DFT results

| Compound | Space group | Case | Method | Result |
|---|---|---|---|---|
| ordered In<sub>0.5</sub>Ga<sub>0.5</sub>S<sub>0.5</sub>Se<sub>0.5</sub> | P-6m2 | Cd<sub>In</sub>, 1 in every 8 substituted | PBE+D3(BJ) | lattice constant a 3.802 Å; lattice constant c 15.99 Å; mean distance from the doped site to its 4 nearest neighbours 2.656 Å; change in volume per atom -1.169 % |
| ordered Mg<sub>0.75</sub>Zn<sub>0.25</sub>O | Pm-3m | Ga<sub>Mg</sub>, 1 in every 12 substituted | r2SCAN meta-GGA | lattice constant a 4.251 Å; mean distance from the doped site to its 6 nearest neighbours 2.128 Å; change in volume per atom 2.021 % |